Mn3AlB4 in Pmmm (-2% biaxial strain in the (001) plane) was studied in DFT-PBEsol, where its E(ε) − E(0) equals 12.14 meV per atom and its average in-plane stress (σ_xx + σ_yy)/2 (tensile > 0) equals -11.88 GPa.
Within PET-OMat-S (machine-learned potential), CaNb2S6 in C2/m (uniaxial strain ∥ [100]: -1%) is found to have an E(ε) − E(0) of 0.412 meV per atom and a uniaxial stress σ (positive in tension) of -0.543 GPa.
Hf5Al2N3 in R-3m (uniaxial strain ∥ [11-20]: +1%) was studied in PET-MAD-S 1.6 (machine-learned potential), where its E(ε) − E(0) equals 1.164 meV per atom and its uniaxial stress σ (positive in tension) equals 2.547 GPa.
PbTi3O7 in P2_1/m (uniaxial strain ∥ [100]: -2%) was studied in DFT-r2SCAN, where its E(ε) − E(0) equals 3.110 meV per atom and its uniaxial stress σ (positive in tension) equals -3.934 GPa.
ordered Cs2AuAs0.5P0.5 in Amm2 (-2.4% [100] uniaxial strain, lateral dimensions fixed) was studied in PET-OMAD-S (machine-learned potential), where its E(ε) − E(0) equals 1.578 meV per atom and its uniaxial stress σ (positive in tension) equals -0.612 GPa.
Ca8Co in Fm-3m (uniaxial strain ∥ [110]: -1.5%) was studied in DFT-HSE06, where its E(ε) − E(0) equals 0.897 meV per atom and its uniaxial stress σ (positive in tension) equals -0.503 GPa.
Within SevenNet-0 (machine-learned potential), Mn2FeAs in F-43m (uniaxial strain ∥ [111]: +0.5%) is found to have an E(ε) − E(0) of 0.111 meV per atom and a uniaxial stress σ (positive in tension) of 0.607 GPa.
ordered W1.5Mo0.5CuAl5 in P4/mmm (+1% (001) biaxial strain, out-of-plane dimension fixed) was studied in PET-OMat-S (machine-learned potential), where its E(ε) − E(0) equals 3.552 meV per atom and its average in-plane stress (σ_xx + σ_yy)/2 (tensile > 0) equals 3.750 GPa.
ZrTiSi4 in P-1 (+3% shear strain between [100] and [010]) was studied in PET-OMAD-S (machine-learned potential), where its E(ε) − E(0) equals 2.982 meV per atom and its shear component of the stress tensor equals 2.070 GPa.
Ga2B3N5 in Cm (+1.5% biaxial strain in the (010) plane, other dimensions held) was studied in DFT-r2SCAN, where its E(ε) − E(0) equals 7.847 meV per atom and its average in-plane stress (σ_xx + σ_yy)/2 (tensile > 0) equals 10.82 GPa.
InAlWO6 in P-31c (+2.4% biaxial strain in the (11-20) plane) was studied in MACE-MPA-0+D3(BJ) (machine-learned potential), where its E(ε) − E(0) equals 10.69 meV per atom and its average in-plane stress (σ_xx + σ_yy)/2 (tensile > 0) equals 6.162 GPa.
Pb3Si3N8 in P-6 (-0.8% biaxial strain in the (0001) plane) was studied in DFT-r2SCAN, where its E(ε) − E(0) equals 1.645 meV per atom and its average in-plane stress (σ_xx + σ_yy)/2 (tensile > 0) equals -2.079 GPa.
Within DFT-PBEsol, TaNb2VN4 in Pmm2 (+3% (001) biaxial strain, out-of-plane dimension fixed) is found to have an E(ε) − E(0) of 45.87 meV per atom and an average in-plane stress (σ_xx + σ_yy)/2 (tensile > 0) of 22.88 GPa.
Hg3S2Se in P6_3mc ((0001) plane strained biaxially by +2%) was studied in DFT (LDA), where its E(ε) − E(0) equals 5.285 meV per atom and its average in-plane stress (σ_xx + σ_yy)/2 (tensile > 0) equals 1.636 GPa.
Within DFT (LDA), Zn3Sb2 in C2/m (+2.4% (010) biaxial strain, out-of-plane dimension fixed) is found to have an E(ε) − E(0) of 11.09 meV per atom and an average in-plane stress (σ_xx + σ_yy)/2 (tensile > 0) of 3.055 GPa.
Sn2Si2CGe3 in Cmm2 (sheared by +1.5% between the [001] and [010] axes) was studied in PET-OMAD-S (machine-learned potential), where its E(ε) − E(0) equals 0.541 meV per atom and its shear component of the stress tensor equals 0.663 GPa.
In7Pb5 in Pmm2 ((001) plane strained biaxially by +0.75%) was studied in r²SCAN+SOC (remark: doubtful), where its E(ε) − E(0) equals 0.464 meV per atom.
Within rVV10, V2Se3 in C2/m (+1.6% uniaxial strain along [010], other dimensions held) is found to have an E(ε) − E(0) of 2.526 meV per atom and a uniaxial stress σ (positive in tension) of 2.465 GPa.
H-type La2Si2O7 (uniaxial strain ∥ [010]: +0.8%) was studied in DFT-PBEsol, where its E(ε) − E(0) equals 0.368 meV per atom and its uniaxial stress σ (positive in tension) equals 1.127 GPa.
PdCoNiAuIn6 in Pm ((001) plane strained biaxially by -1.5%) was studied in DFT-PBEsol (remark: doubtful), where its E(ε) − E(0) equals 4.925 meV per atom.
Within r²SCAN+rVV10, h-BN in P6_3/mmc (-4.5% (0001) biaxial strain, out-of-plane dimension fixed) is found to have an E(ε) − E(0) of 143.4 meV per atom and an average in-plane stress (σ_xx + σ_yy)/2 (tensile > 0) of -63.48 GPa.
Within N12, ordered Hg0.4Zn0.6S0.4Te0.6 in R3m (+3% [1-100] uniaxial strain, lateral dimensions fixed) is found to have an E(ε) − E(0) of 4.100 meV per atom and a uniaxial stress σ (positive in tension) of 1.679 GPa.
Within MACE-MPA-0 (machine-learned potential), Mg2PN3 in Cmc21 (+1.2% biaxial strain in the (100) plane) is found to have an E(ε) − E(0) of 2.730 meV per atom and an average in-plane stress (σ_xx + σ_yy)/2 (tensile > 0) of 3.289 GPa.
Sn3Ge12Pb in P3m1 (uniaxial strain ∥ [11-20]: -1%) was studied in optPBE-vdW (remark: doubtful: the cell's symmetry or starting geometry may have kept it from a lower structure), where its E(ε) − E(0) equals 0.379 meV per atom and its uniaxial stress σ (positive in tension) equals -0.562 GPa.